First-principles data

Formula & Space group & Case & Functional & Remark & Result \\
\hline
hexagonal IrV$_{3}$Zr$_{2}$(10-10) surface & No. 194 & 13.3 Å film & r2SCAN meta-GGA & - & average nearest-neighbor distance 2.642 Å; separation of the film's two opposite outermost atomic planes 11.82 Å; smallest interatomic separation 2.382 Å \\
monoclinic Ga$_{6}$PSb$_{5}$ & No. 6 & neutral V$_{\mathrm{Sb}}$ defect (site 2 of 5), 24-atom cell & DFT-LDA & - & DOS within ~0.4 eV of E$_{F}$ 0.141 states/eV per atom \\
rhombohedral HfZnN$_{2}$ & No. 166 & - & DFT (PBEsol) & - & m$_{h}$* (harmonic average over directions) 0.486 m_e; elastic modulus C$_{11}$ 296.0 GPa; elastic modulus C$_{12}$ 80.58 GPa; elastic modulus C$_{13}$ 98.69 GPa; elastic modulus C$_{33}$ 495.5 GPa \\
tetragonal Au$_{4}$HfSc(110) surface & No. 123 & 9.9 Å film & mBEEF & - & E$_{vac}$ − E$_{F}$ 4.63 eV \\
orthorhombic MnCa$_{3}$N$_{3}$ & No. 63 & neutral V$_{\mathrm{N}}$ defect (6-fold site), 56-atom cell & r2SCAN meta-GGA & doubtful & net magnetic moment of the simulation cell (spin only) 0.334 μ_B; maximum local spin moment 2.556 μ_B \\
orthorhombic At & No. 64 & ultrathin sheet, 2 layers & HSE06+D3 & - & average nearest-neighbor distance 2.935 Å; vertical distance between the top and bottom atoms 4.110 Å; average layer spacing d$_{avg}$ 4.110 Å \\
cubic Sn(110) surface & No. 205 & 8.5 Å film & r2SCAN meta-GGA & - & DOS within ~0.2 eV of E$_{F}$ 0.454 states/eV per atom \\
rutile GeO$_{2}$(100) surface & No. 136 & 8.9 Å film & r2SCAN meta-GGA & - & specific surface energy 1.23 J/m^2 \\